Simulation summary

With r2SCAN, we obtain for hexagonal GaAgCuMg₃Y₃ (space group P-6) a C_abs/V of a small sphere in water (400–700 nm) of 24 μm²/μm³ and a C_abs/V of a small sphere in water (700–1350 nm) of 5.4 μm²/μm³.
With r2SCAN, we obtain for cubic Sn₂Sr (space group Fd-3m) a C_abs/V of a small sphere in water (400–700 nm) of 27 μm²/μm³ and a C_abs/V of a small sphere in water (700–1350 nm) of 1.7 μm²/μm³.
With r2SCAN, we obtain for tetragonal RhMoVTi (space group P4mm) a C_abs/V of a small sphere in water (400–700 nm) of 10 μm²/μm³ and a C_abs/V of a small sphere in water (700–1350 nm) of 2.2 μm²/μm³.
With r2SCAN, we obtain for tetragonal SnIn₂Zn (space group P4/mmm) a C_abs/V of a small sphere in water (400–700 nm) of 3.8 μm²/μm³ and a C_abs/V of a small sphere in water (700–1350 nm) of 1.2 μm²/μm³.
With r2SCAN, we obtain for hexagonal GaSc₄GeN₂ (space group P-6m2) a C_abs/V of a small sphere in water (400–700 nm) of 21 μm²/μm³ and a C_abs/V of a small sphere in water (700–1350 nm) of 4.8 μm²/μm³.
With r2SCAN, we obtain for orthorhombic InNi₂Sr₂ (space group Immm) a C_abs/V of a small sphere in water (400–700 nm) of 20 μm²/μm³ and a C_abs/V of a small sphere in water (700–1350 nm) of 6.2 μm²/μm³.
Calculations on orthorhombic Cu₄Y₃Ge₄ (space group Immm) with r2SCAN yield a C_abs/V of a small sphere in water (400–700 nm) of 11 μm²/μm³ and a C_abs/V of a small sphere in water (700–1350 nm) of 5.1 μm²/μm³.
Calculations on antiperovskite Sc3AlC (space group Pm-3m) with r2SCAN yield a C_abs/V of a small sphere in water (400–700 nm) of 10 μm²/μm³ and a C_abs/V of a small sphere in water (700–1350 nm) of 5.1 μm²/μm³.
Calculations on tetragonal Zn₉Ni₂La (space group I4₁/amd) with r2SCAN yield a C_abs/V of a small sphere in water (400–700 nm) of 15 μm²/μm³ and a C_abs/V of a small sphere in water (700–1350 nm) of 4.5 μm²/μm³.
With r2SCAN, we obtain for tetragonal In₃CuPt₁₂ (space group P4/mmm) a C_abs/V of a small sphere in water (400–700 nm) of 14 μm²/μm³ and a C_abs/V of a small sphere in water (700–1350 nm) of 4.2 μm²/μm³.
Calculations on monoclinic Al₅Ga₆Mg (space group C2/m) with r2SCAN yield a C_abs/V of a small sphere in water (400–700 nm) of 2.2 μm²/μm³ and a C_abs/V of a small sphere in water (700–1350 nm) of 0.64 μm²/μm³.
With r2SCAN+rVV10, we obtain for Ac2GeTe (space group R-3m) a C_abs/V of a small sphere in water (400–700 nm) of 10 μm²/μm³ and a C_abs/V of a small sphere in water (700–1350 nm) of 5.6 μm²/μm³.